tetragonal TiAl₃(001)/cubic K₂Se(111) junction, coincidence cell 3 by r2SCAN+rVV10 (remark: this method failed a lab check: work of separation) -> separation work 0.346 J/m²
In0.75Ga0.25As/In0.25Al0.25Ga0.5As on InP(001) by HSE06 + spin-orbit coupling -> CBM of In₀.₂₅Al₀.₂₅Ga₀.₅As relative to In₀.₇₅Ga₀.₂₅As 0.476 eV, VBM of In₀.₇₅Ga₀.₂₅As relative to In₀.₂₅Al₀.₂₅Ga₀.₅As 0.120 eV, calculated bandgap of In₀.₇₅Ga₀.₂₅As 0.448 eV, calculated bandgap of In₀.₂₅Al₀.₂₅Ga₀.₅As 1.04 eV
hexagonal PtSn(10-10)/orthorhombic SiSe₂(010) junction by r2SCAN+rVV10 (remark: this method failed a lab check: work of separation) -> separation work 0.299 J/m²
orthorhombic SrSnO₃(010)/orthorhombic YCuS₂(100) junction by r2SCAN+rVV10 -> separation work 1.51 J/m², shortest interfacial contact distance 2.29 Å, interface dipole -1.67 eV
cubic Au(110)/trigonal PtS₂(0001) junction, coincidence cell 2 by r2SCAN+rVV10 (remark: this method failed a lab check: work of separation) -> separation work 0.962 J/m²
cubic Pd(100)/monoclinic PbTi₃O₇(001) junction, coincidence cell 4 by r2SCAN+rVV10 (remark: this method failed a lab check: work of separation) -> separation work 1.37 J/m²
film of trigonal GaPO₄(10-10) on HfO₂(011) (Pbca) by r2SCAN+rVV10 with HSE06 band edges -> VBM of GaPO₄ relative to HfO₂ -3.40 eV, CBM of GaPO₄ relative to HfO₂ -2.70 eV
tetragonal CuAlS₂(110)/cubic KBr(110) junction by r2SCAN+rVV10 -> separation work 0.406 J/m², shortest interfacial contact distance 2.37 Å, interface dipole 1.41 eV